When NaAlSi2O6 (P-4) is calculated with DFT (r2SCAN), the magnetization M is 0.00 μB/atom.

We ran DFT (r2SCAN) on Na3Co4O8 (R-3m) and found that its magnetization M is 0.00 μB/atom.

We ran DFT (PBE) on HoRhSn (P-62m) (remark: 4f moments left out) and found that its magnetization M is 0.00 μB/atom.

We ran r²SCAN+U+rVV10 on chromium(II) chloride (C2/m) and found that its magnetization M is 0.00 μB/atom.

When CoTcO3 (C2/c) is calculated with DFT (r2SCAN), the magnetization M is 0.00 μB/atom.

When KBaMg3As3 (P4/nmm) is calculated with r²SCAN+rVV10, the magnetization M is 0.00 μB/atom.

When Mg7Al2O10 (C2/m) is calculated with r²SCANh, the magnetization M is 0.00 μB/atom.

When NaCu(CN)2 (P3m1) is calculated with DFT (r2SCAN), the magnetization M is 0.00 μB/atom.

When ordered Hf0.5Zr0.5I3 (P31m) is calculated with r²SCAN+rVV10, the magnetization M is 0.00 μB/atom.

When rhodium(III) oxide (Ia-3) is calculated with DFT (r2SCAN), the magnetization M is 0.00 μB/atom.

We ran r²SCAN+rVV10 on Gd2PdO4 (I4/mmm) and found that its magnetization M is 0.00 μB/atom.

When Sc2CoC3 (Amm2) is calculated with DFT (r2SCAN), the magnetization M is 0.00 μB/atom.

We ran DFT (r2SCAN) on LuRhSn (Pnma) and found that its magnetization M is 0.00 μB/atom.

We ran DFT (r2SCAN) on GdU2O5F (P-3m1) and found that its magnetization M is 0.00 μB/atom.

We ran DFT (PBE) on osmium ditelluride (Pa-3) and found that its magnetization M is 0.00 μB/atom.

When orthorhombic perovskite scandium aluminate is calculated with DFT (r2SCAN), the magnetization M is 0.00 μB/atom.

We ran HSE06+D3 on PtSBr (C2/m) and found that its magnetization M is 0.00 μB/atom.

When Ti2TaAlC2 (P63/mmc) is calculated with DFT (r2SCAN), the magnetization M is 0.00 μB/atom.

We ran r²SCAN+rVV10 on half-Heusler MgCuBi (F-43m) and found that its magnetization M is 0.00 μB/atom.

When SmTl (I4_1/amd) is calculated with DFT (PBE) (remark: 4f moments left out), the magnetization M is 0.00 μB/atom.

When BaAg2GeS4 (I-42m) is calculated with hybrid DFT (HSE06), the magnetization M is 0.00 μB/atom.

We ran DFT (r2SCAN) on CrFeGe3 (P-4c2) and found that its magnetization M is 0.40 μB/atom.

We ran DFT (r2SCAN) on Ti2Co3Sn2 (R-3m) (remark: the magnetic order is undecided) and found that its magnetization M is 0.15 μB/atom.

When OsAsPo (P2_1/c) is calculated with DFT (r2SCAN), the magnetization M is 0.00 μB/atom.